Simulation summary

## Rb3Ac(BO3)2 (P-3m1)
r²SCAN results
electric field gradient (EFG) V$_{zz}$ at oxygen nuclei: -5.97 ×10²¹ V/m²
electric field gradient asymmetry η at the oxygen nucleus: 0.61
unsigned quadrupole coupling constant (QCC) of O: 3.69 MHz
highest pure quadrupole resonance frequency of oxygen: 1.04 MHz

## GaZnAg$_2$Ca$_4$ (R$\bar{3}$m)
r²SCAN results
electric field gradient (EFG) V$_{zz}$ at gallium nuclei: 0.72 ×10²¹ V/m²
electric field gradient asymmetry η at the gallium nucleus: 0.00
unsigned quadrupole coupling constant (QCC) of Ga: 2.99 MHz
highest pure quadrupole resonance frequency of gallium: 1.49 MHz

## Ba2LaBiO6 (C2/m)
r²SCAN results
electric field gradient (EFG) V$_{zz}$ at barium nuclei: -6.66 ×10²¹ V/m²
electric field gradient asymmetry η at the barium nucleus: 0.68
unsigned quadrupole coupling constant (QCC) of Ba: 38.0 MHz
highest pure quadrupole resonance frequency of barium: 20.4 MHz
electric field gradient (EFG) V$_{zz}$ at lanthanum nuclei: -3.89 ×10²¹ V/m²
electric field gradient asymmetry η at the lanthanum nucleus: 0.54

## Fr2RaI4 (C2/m)
r2SCAN+rVV10 results
electric field gradient (EFG) V$_{zz}$ at francium nuclei: 5.75 ×10²¹ V/m²
electric field gradient asymmetry η at the francium nucleus: 0.15
electric field gradient (EFG) V$_{zz}$ at radium nuclei: 12.3 ×10²¹ V/m²
electric field gradient asymmetry η at the radium nucleus: 0.02

## ScKH$_2$As$_2$O$_8$ (C2/c)
r²SCAN results
electric field gradient (EFG) V$_{zz}$ at potassium nuclei: -2.87 ×10²¹ V/m²
electric field gradient asymmetry η at the potassium nucleus: 0.42
unsigned quadrupole coupling constant (QCC) of K: 4.18 MHz
highest pure quadrupole resonance frequency of potassium: 2.15 MHz
electric field gradient (EFG) V$_{zz}$ at scandium nuclei: -0.59 ×10²¹ V/m²
electric field gradient asymmetry η at the scandium nucleus: 0.16

## Zn$_3$V$_{12}$Si (Pmmm)
r²SCAN results
electric field gradient (EFG) V$_{zz}$ at silicon nuclei: 0.77 ×10²¹ V/m²
electric field gradient asymmetry η at the silicon nucleus: 0.97

## NaTlPuCl6 (P-31c)
r2SCAN+U results
electric field gradient (EFG) V$_{zz}$ at chlorine nuclei: 6.20 ×10²¹ V/m²
electric field gradient asymmetry η at the chlorine nucleus: 0.48
unsigned quadrupole coupling constant (QCC) of Cl: 12.2 MHz
highest pure quadrupole resonance frequency of chlorine: 6.35 MHz

## NbTi$_2$Sr$_3$O$_9$ (P$\bar{3}$m1)
r2SCAN+U results
electric field gradient (EFG) V$_{zz}$ at titanium nuclei: 0.08 ×10²¹ V/m²
electric field gradient asymmetry η at the titanium nucleus: 0.00
unsigned quadrupole coupling constant (QCC) of Ti: 0.472 MHz
highest pure quadrupole resonance frequency of titanium: 0.101 MHz
electric field gradient (EFG) V$_{zz}$ at niobium nuclei: -0.32 ×10²¹ V/m²
electric field gradient asymmetry η at the niobium nucleus: 0.00

## NiCoZrSi$_2$ (I$\bar{4}$m2)
r²SCAN results
electric field gradient (EFG) V$_{zz}$ at zirconium nuclei: -0.65 ×10²¹ V/m²
electric field gradient asymmetry η at the zirconium nucleus: 0.00
unsigned quadrupole coupling constant (QCC) of Zr: 2.77 MHz
highest pure quadrupole resonance frequency of zirconium: 0.832 MHz
electric field gradient (EFG) V$_{zz}$ at cobalt nuclei: -0.57 ×10²¹ V/m²
electric field gradient asymmetry η at the cobalt nucleus: 0.08

## BaCu(TeO3)2 (C2/c)
r2SCAN+U results
electric field gradient (EFG) V$_{zz}$ at barium nuclei: 4.76 ×10²¹ V/m²
electric field gradient asymmetry η at the barium nucleus: 0.66
unsigned quadrupole coupling constant (QCC) of Ba: 27.2 MHz
highest pure quadrupole resonance frequency of barium: 14.5 MHz
electric field gradient (EFG) V$_{zz}$ at copper nuclei: -7.18 ×10²¹ V/m²
electric field gradient asymmetry η at the copper nucleus: 0.14

## TiVFe4 (F-43m)
r²SCAN results
electric field gradient (EFG) V$_{zz}$ at titanium nuclei: 0.00 ×10²¹ V/m²
electric field gradient (EFG) V$_{zz}$ at vanadium nuclei: 0.00 ×10²¹ V/m²
electric field gradient (EFG) V$_{zz}$ at iron nuclei: -6.53 ×10²¹ V/m²
electric field gradient asymmetry η at the iron nucleus: 0.00

## TiRhCuZn (I-4m2)
r²SCAN results
electric field gradient (EFG) V$_{zz}$ at titanium nuclei: 0.14 ×10²¹ V/m²
electric field gradient asymmetry η at the titanium nucleus: 0.00
unsigned quadrupole coupling constant (QCC) of Ti: 0.859 MHz
highest pure quadrupole resonance frequency of titanium: 0.184 MHz
electric field gradient (EFG) V$_{zz}$ at rhodium nuclei: -4.71 ×10²¹ V/m²
electric field gradient asymmetry η at the rhodium nucleus: 0.00

## SnInSe (P$\bar{3}$m1)
r2SCAN+rVV10 results
electric field gradient (EFG) V$_{zz}$ at indium nuclei: -8.99 ×10²¹ V/m²
electric field gradient asymmetry η at the indium nucleus: 0.00
unsigned quadrupole coupling constant (QCC) of In: 168 MHz
highest pure quadrupole resonance frequency of indium: 28.0 MHz
electric field gradient (EFG) V$_{zz}$ at tin nuclei: 3.75 ×10²¹ V/m²
electric field gradient asymmetry η at the tin nucleus: 0.00

## CaIr4Sn6 (I-42m)
r²SCAN results
electric field gradient (EFG) V$_{zz}$ at calcium nuclei: 4.03 ×10²¹ V/m²
electric field gradient asymmetry η at the calcium nucleus: 0.00
unsigned quadrupole coupling constant (QCC) of Ca: 3.98 MHz
highest pure quadrupole resonance frequency of calcium: 0.853 MHz

## Zn$_{16}$RuLa$_2$ (R3m)
r²SCAN results
electric field gradient (EFG) V$_{zz}$ at ruthenium nuclei: 3.38 ×10²¹ V/m²
electric field gradient asymmetry η at the ruthenium nucleus: 0.00
unsigned quadrupole coupling constant (QCC) of Ru: 37.6 MHz
highest pure quadrupole resonance frequency of ruthenium: 11.3 MHz

## TlRbTeCl$_6$ (P$\bar{3}$1c)
r2SCAN+rVV10 results
electric field gradient (EFG) V$_{zz}$ at tellurium nuclei: 0.25 ×10²¹ V/m²
electric field gradient asymmetry η at the tellurium nucleus: 0.00
electric field gradient (EFG) V$_{zz}$ at chlorine nuclei: 17.3 ×10²¹ V/m²
electric field gradient asymmetry η at the chlorine nucleus: 0.15
unsigned quadrupole coupling constant (QCC) of Cl: 34.3 MHz
highest pure quadrupole resonance frequency of chlorine: 17.2 MHz

## NaAg2GeF8 (P2/m)
r2SCAN+rVV10 results
electric field gradient (EFG) V$_{zz}$ at germanium nuclei: 5.21 ×10²¹ V/m²
electric field gradient asymmetry η at the germanium nucleus: 0.30
unsigned quadrupole coupling constant (QCC) of Ge: 24.7 MHz
highest pure quadrupole resonance frequency of germanium: 4.08 MHz

## IrRb$_3$H$_6$ (Fm$\bar{3}$m)
r²SCAN results
electric field gradient (EFG) V$_{zz}$ at iridium nuclei: 0.00 ×10²¹ V/m²
electric field gradient (EFG) V$_{zz}$ at hydrogen nuclei: 1.37 ×10²¹ V/m²
electric field gradient asymmetry η at the hydrogen nucleus: 0.00
unsigned quadrupole coupling constant (QCC) of H: 0.095 MHz
highest pure quadrupole resonance frequency of hydrogen: 0.071 MHz

## perovskite potassium copper fluoride (I4/mcm)
r2SCAN+U results
electric field gradient (EFG) V$_{zz}$ at potassium nuclei: -0.089 ×10²¹ V/m²
electric field gradient asymmetry η at the potassium nucleus: 0.00
unsigned quadrupole coupling constant (QCC) of K: 0.129 MHz
highest pure quadrupole resonance frequency of potassium: 0.065 MHz
electric field gradient (EFG) V$_{zz}$ at copper nuclei: -21.9 ×10²¹ V/m²
electric field gradient asymmetry η at the copper nucleus: 0.55

## SnPt$_6$Ba$_2$P (C2/m)
r²SCAN results
electric field gradient (EFG) V$_{zz}$ at phosphorus nuclei: 1.79 ×10²¹ V/m²
electric field gradient asymmetry η at the phosphorus nucleus: 0.57

## mercury(II) bromide iodide (HgIBr) (Cmc2$_1$)
r2SCAN+rVV10 results
electric field gradient (EFG) V$_{zz}$ at iodine nuclei: 68.5 ×10²¹ V/m²
electric field gradient asymmetry η at the iodine nucleus: 0.05
unsigned quadrupole coupling constant (QCC) of I: 1139 MHz
highest pure quadrupole resonance frequency of iodine: 342 MHz
electric field gradient (EFG) V$_{zz}$ at bromine nuclei: 42.5 ×10²¹ V/m²
electric field gradient asymmetry η at the bromine nucleus: 0.06

## La2IrPd3As4 (P-4m2)
r²SCAN results
electric field gradient (EFG) V$_{zz}$ at lanthanum nuclei: 2.47 ×10²¹ V/m²
electric field gradient asymmetry η at the lanthanum nucleus: 0.69
unsigned quadrupole coupling constant (QCC) of La: 12.3 MHz
highest pure quadrupole resonance frequency of lanthanum: 2.51 MHz

## Fe4Pd15Cu (P4/mmm)
r²SCAN results
electric field gradient (EFG) V$_{zz}$ at copper nuclei: 0.43 ×10²¹ V/m²
electric field gradient asymmetry η at the copper nucleus: 0.00
unsigned quadrupole coupling constant (QCC) of Cu: 2.30 MHz
highest pure quadrupole resonance frequency of copper: 1.15 MHz

## Zn$_{12}$RuMg$_6$ (R$\bar{3}$)
r²SCAN results
electric field gradient (EFG) V$_{zz}$ at magnesium nuclei: -1.62 ×10²¹ V/m²
electric field gradient asymmetry η at the magnesium nucleus: 0.54
unsigned quadrupole coupling constant (QCC) of Mg: 7.82 MHz
highest pure quadrupole resonance frequency of magnesium: 2.23 MHz
electric field gradient (EFG) V$_{zz}$ at ruthenium nuclei: -4.78 ×10²¹ V/m²
electric field gradient asymmetry η at the ruthenium nucleus: 0.00